DFT results

SnAuMg [F-43m] (with the lattice vectors of MgCuSn) was studied in GGA-PBE, where its density of electronic states g(E) within roughly 0.2 eV on either side of the Fermi level equals 0.323 states/eV per atom, its mean Fermi velocity ⟨v_F⟩ equals 10.54 10⁵ m/s, its direction-averaged Drude plasma frequency equals 7.101 eV and its orientationally averaged ρλ figure of merit equals 11.17 10⁻¹⁶ Ω m².
Within GGA-PBE, CuNiRh2 [Cm] (-1.5% uniaxial strain parallel to [100]) is found to have a density of electronic states g(E) within roughly 0.2 eV on either side of the Fermi level of 1.416 states/eV per atom and a mean Fermi velocity ⟨v_F⟩ of 2.040 10⁵ m/s.
Within GGA-PBEsol, W2Hf2C3 [R-3m] is found to have a density of electronic states g(E) within roughly 0.2 eV on either side of the Fermi level of 0.469 states/eV per atom.
TaZrSe2Te2 [P2/m] was studied in GGA-PBEsol, where its density of electronic states g(E) within roughly 0.2 eV on either side of the Fermi level equals 0.510 states/eV per atom, its Voigt–Reuss–Hill shear modulus equals 22.89 GPa and its isotropic Young's modulus in the Voigt–Reuss–Hill (VRH) scheme equals 54.87 GPa.
RuTaCN [P3m1] was studied in r²SCAN, where its density of electronic states g(E) within roughly 0.2 eV on either side of the Fermi level equals 0.605 states/eV per atom and its mean Fermi velocity ⟨v_F⟩ equals 3.138 10⁵ m/s.
Within r²SCAN, MoHfN2 [P-3m1] is found to have a density of electronic states g(E) within roughly 0.2 eV on either side of the Fermi level of 0.301 states/eV per atom.
Within SCAN, TiVTa2Si4 [Pmm2] is found to have a density of electronic states g(E) within roughly 0.2 eV on either side of the Fermi level of 0.423 states/eV per atom.
Sn2InCu3Ag2 [Pm] (-2% (100) biaxial strain) was studied in GGA-PBE, where its density of electronic states g(E) within roughly 0.2 eV on either side of the Fermi level equals 0.362 states/eV per atom, its strain energy E_s equals 3.982 meV/atom and its average in-plane stress (tensile positive) equals -1.558 GPa.
Within PW91, NbMoN2 [P-3m1] (+3% biaxial strain in the (0001) plane) is found to have a density of electronic states g(E) within roughly 0.2 eV on either side of the Fermi level of 0.492 states/eV per atom.
Within PBE+D3(BJ), VWS2Se2 [P-6m2] is found to have a density of electronic states g(E) within roughly 0.2 eV on either side of the Fermi level of 0.248 states/eV per atom, a spin polarization near the Fermi level of -6.17 % and a largest on-site spin moment of 0.772 μB.
Within r²SCAN, Cu2AsBr [P3m1] is found to have a density of electronic states g(E) within roughly 0.2 eV on either side of the Fermi level of 0.296 states/eV per atom and a mean Fermi velocity ⟨v_F⟩ of 5.803 10⁵ m/s.
Within GGA-PBEsol, NiPtSi2 [Pmc21] (strained +1.5% in shear between [100] and [010]) is found to have a density of electronic states g(E) within roughly 0.2 eV on either side of the Fermi level of 0.233 states/eV per atom, a strain energy E_s of 1.016 meV/atom and a shear stress of 1.627 GPa.
rock-salt TiN [Fm-3m] was studied in GGA-PBEsol, where its density of electronic states g(E) within roughly 0.2 eV on either side of the Fermi level equals 0.403 states/eV per atom, its mean Fermi velocity ⟨v_F⟩ equals 7.320 10⁵ m/s, its Voigt–Reuss–Hill shear modulus equals 201.5 GPa, its isotropic Young's modulus in the Voigt–Reuss–Hill (VRH) scheme equals 494.1 GPa, its single-crystal elastic constant C11 equals 641.9 GPa and its single-crystal elastic constant C12 equals 130.5 GPa. In the lab, TiN (Fm-3m) shows a shear modulus of 173 GPa (Brillouin scattering), a Young's modulus of 440 GPa, a C11 of 625 GPa (cubic) and a C12 of 171 GPa (cubic).
WPI [P-6m2] was studied in r2SCAN+rVV10, where its density of electronic states g(E) within roughly 0.2 eV on either side of the Fermi level equals 0.647 states/eV per atom.
Within rSCAN, CrTiCSi [R3m] is found to have a density of electronic states g(E) within roughly 0.2 eV on either side of the Fermi level of 0.921 states/eV per atom and a mean Fermi velocity ⟨v_F⟩ of 2.364 10⁵ m/s.
Within LDA, ScBN2 [P-6m2] (remark: doubtful: it relaxed to a cell whose proportions differ from the given one's by over 8%) is found to have a density of electronic states g(E) within roughly 0.2 eV on either side of the Fermi level of 0.442 states/eV per atom and a mean Fermi velocity ⟨v_F⟩ of 1.797 10⁵ m/s.
Within PBEsol+SOC, Pb5AgLa [P4/mmm] (+1.5% (001) biaxial strain) is found to have a density of electronic states g(E) within roughly 0.2 eV on either side of the Fermi level of 0.428 states/eV per atom.
SbBN2 [Pmmn] was studied in LDA, where its density of electronic states g(E) within roughly 0.2 eV on either side of the Fermi level equals 0.276 states/eV per atom.
AgFe [R-3m] was studied in GGA-PBE, where its density of electronic states g(E) within roughly 0.2 eV on either side of the Fermi level equals 0.932 states/eV per atom, its mean Fermi velocity ⟨v_F⟩ equals 3.778 10⁵ m/s, its spin polarization near the Fermi level equals -68.86 % and its largest on-site spin moment equals 2.857 μB.
Within optB88-vdW, Pt3S2Se4 [Cm] (remark: doubtful) is found to have a density of electronic states g(E) within roughly 0.2 eV on either side of the Fermi level of 0.163 states/eV per atom.
PbC3 [P-4m2] (with the lattice vectors of GeC3) was studied in SCAN, where its density of electronic states g(E) within roughly 0.2 eV on either side of the Fermi level equals 0.027 states/eV per atom.
PdTiSi2 [Pmc21] (-1% (100) biaxial strain) was studied in RPBE, where its density of electronic states g(E) within roughly 0.2 eV on either side of the Fermi level equals 0.432 states/eV per atom.
Within LDA, Fe2Th [Fd-3m] (ISPIN = 1) is found to have a density of electronic states g(E) within roughly 0.2 eV on either side of the Fermi level of 1.818 states/eV per atom and a total energy with respect to the ferromagnetically initialised solution of 50.08 meV per Fe atom.
Within rev-vdW-DF2, Sn2Cu3Ni3 [Pm] (+2% strain along [100], no Poisson relaxation) is found to have a density of electronic states g(E) within roughly 0.2 eV on either side of the Fermi level of 0.516 states/eV per atom.